{"compound": "Ba2GeBi2", "space_group": "C2/m", "method": "PBEsol", "formation energy per atom [eV/atom]": -0.7}
{"compound": "CaMg6Y", "space_group": "P-6m2", "method": "LDA", "density of states N(E) averaged over approximately EF ± 0.4 eV [states/eV per atom]": 0.655}
{"compound": "Co2Hf3Si4", "space_group": "C2/m", "method": "MACE-MPA-0 (machine-learned potential)", "remark": "without LO-TO splitting", "ω_max(Γ) [1/cm]": 438}
{"compound": "NaInSe2", "space_group": "R-3m", "system": "(11-20) surface, 4.0 Å film", "method": "PBE0@PBE", "calculated direct band gap [eV]": 3.716}
{"compound": "NbW3SSe7", "space_group": "Pm", "system": "neutral tungsten vacancy (V_W) (site 1 of 3), 24-atom cell", "method": "GFN1-xTB (tight binding)", "remark": "doubtful: the cell, or its vacuum, may be too small for this result", "density of states N(E) averaged over approximately EF ± 0.4 eV [states/eV per atom]": 0.333}
{"compound": "RhSbS3", "system": "iridium dopant on a rhodium site (Ir_Rh) in a sheet, 1 in 8", "method": "PBEsol", "ionization potential (IP) [eV]": 5.0}
{"compound": "Ca2RhIn3", "space_group": "R-3m", "system": "Zr substituting for Ca, 1 in 8", "method": "HSE06", "remark": "doubtful: it includes the strain energy of another functional's geometry", "substitutional energy [eV]": 0.8}
{"compound": "AlSiP3", "space_group": "Pnma", "system": "(001) surface, 12.1 Å film", "method": "HSE12s", "CBM depth below vacuum [eV]": 4.6}
{"compound": "Y4IrTe3", "space_group": "Cmmm", "method": "HSE06", "density of states N(E) averaged over approximately EF ± 0.4 eV [states/eV per atom]": 0.495}
{"compound": "Ni4Al", "space_group": "C2/m", "system": "lead dopant on an aluminum site (Pb_Al), 1 in 6", "method": "SevenNet-0 (machine-learned potential)", "substitutional energy [eV]": 2.7}
{"compound": "Ba2LaAu", "space_group": "P4mm", "system": "gallium dopant on a gold site (Ga_Au), 1 in 8", "method": "PBEsol", "density of states N(E) averaged over approximately EF ± 0.4 eV [states/eV per atom]": 1.303}
{"compound": "TiMo(010) surface", "space_group": "Pmmn", "system": "14.1 Å film", "method": "HSEsol", "density of states N(E) averaged over approximately EF ± 0.2 eV [states/eV per atom]": 0.795}
{"compound": "Hf3Ti3GeSi2", "space_group": "P31m", "system": "tantalum dopant on a hafnium site (Ta_Hf), 1 in 9", "method": "PET-MAD-S 1.6 (machine-learned potential)", "substitutional energy [eV]": 0.4}
{"compound": "Y5Ir4In", "space_group": "P4/mmm", "system": "neutral yttrium vacancy (V_Y) (4-fold site), 40-atom cell, from the pure elements", "method": "PBEsol", "defect formation energy [eV]": 3.3}
{"compound": "NaSrAs", "space_group": "F-43m", "method": "rVV10", "electron band mass [mₑ]": 0.16}
{"compound": "ordered Mg0.5Cd0.5Te", "space_group": "Pmc21", "system": "selenium dopant on a tellurium site (Se_Te) (site 1 of 2), 6.25% Se", "method": "HSE06", "calculated largest gap near EF [eV]": 2.292, "calculated energy gap between occupied and unoccupied states [eV]": 2.292}
{"compound": "VCr2Mn", "space_group": "I4/mmm", "method": "r2SCAN+rVV10", "density of states N(E) averaged over approximately EF ± 0.4 eV [states/eV per atom]": 0.633}
{"compound": "Sc7In", "space_group": "Fm-3m", "system": "neutral scandium vacancy (V_Sc) (next to 2 In and 10 Sc), 32-atom cell, Sc-rich", "method": "PET-OMat-S (machine-learned potential)", "defect formation energy [eV]": 1.7}
{"compound": "In2Ga2SSe3", "space_group": "P3m1", "system": "zinc dopant on an indium site (Zn_In) (next to 1 In and 3 S), 1 in 8", "method": "PET-OMat-S+D3(BJ) (machine-learned potential)", "substitutional energy [eV]": 0.3}
{"compound": "TiW3N4", "space_group": "Imm2", "system": "neutral W vacancy (site 1 of 2), 32-atom cell", "method": "r2SCAN", "average outward displacement of the defect's nearest neighbors [angstrom]": 0.060, "largest displacement magnitude among host-lattice atoms [angstrom]": 0.148}
{"compound": "ZrAuIn(11-20) surface", "space_group": "P63/mmc", "system": "9.6 Å film", "method": "HSE06", "electron work function [eV]": 4.2}
{"compound": "MgPd6Zn5", "space_group": "Cmmm", "method": "PBEsol", "lowest Γ-point phonon frequency excluding acoustic modes (imaginary reported as negative) [1/cm]": 96.88}
{"compound": "PbB2Se4", "space_group": "I422", "system": "(100) surface, 3.7 Å film", "method": "HISS+SOC", "CBM depth below vacuum [eV]": 4.7}
{"compound": "NaAsS2", "space_group": "Cc", "method": "r2SCAN", "unit cell dimension a [angstrom]": 12.60, "unit-cell parameter b [angstrom]": 5.761, "lattice parameter c [angstrom]": 5.632}